Simulation summary

1. monoclinic ZrO2 in P21/c, Ge on Zr's site next to Ta on Zr's site, charge 0, spin 1/2, about C1 symmetry, nucleus: O with 1 Ge at 1.84 Å and 2 Zr at 2.07 to 2.17 Å, 1.84 Å from the atom with the most spin: HSE06 hybrid DFT (remark: this charge is never the stable one) atomic p spin population ρp (PAW sphere) 0.066 electrons
2. wurtzite AlN in P63mc, Sc on Al's site next to a vacancy of N, charge +2, spin 1/2, about Cs symmetry, nucleus: N with 4 Al at 1.84 to 1.92 Å, 3.65 Å from the atom with the most spin, mean of 2 alike: HSE06 hybrid DFT atomic p spin population ρp (PAW sphere) 0.026 electrons
3. HfO2 in Pca21, Ti on Hf's site next to interstitial O, charge +1, spin 1/2, about C1 symmetry, nucleus: O with 1 Ti at 1.99 Å and 2 Hf at 2.09 to 2.12 Å, 3.34 Å from the atom with the most spin: HSE06 hybrid DFT (remark: this charge is never the stable one; the electron may be partly the host's own) atomic p spin population ρp (PAW sphere) 0.017 electrons
4. α-Al2O3 in R-3c, Be at the Al position, charge 0, spin 1/2, about C1 symmetry, nucleus: O with 3 Al at 1.87 to 2.00 Å, with the most spin: HSE06 hybrid DFT atomic p spin population ρp (PAW sphere) 0.633 electrons